formula, space group, system, method, remark, isotropic ¹³C hyperfine coupling a [MHz], axial ¹³C hyperfine coupling b (A∥ = a + 2b) [MHz]
4H-SiC, P63mc, "As on Si's site next to Ti on Si's site, 4H polytype, charge 0, spin 1/2, on the hexagonal site of Si and the quasi-cubic site of Si, about Cs symmetry, nucleus: C with 3 Si at 1.83 to 1.84 Å and 1 Ti at 2.07 Å, 2.07 Å from the atom with the most spin", r2SCAN on HSE06 geometries, in a test radical the isotropic part was over 25% off the all-electron value, -5.81, 1.31
cubic diamond (carbon), -, "beryllium at a substitutional site adjacent to sulfur at a substitutional site, charge -1, spin 1/2, about Cs symmetry, nucleus: C with 3 C at 1.51 Å and 1 Be at 1.61 Å, 2.54 Å from the atom with the most spin", r2SCAN on HSE06 geometries, in a test radical the isotropic part was over 25% off the all-electron value, 24.7, 1.67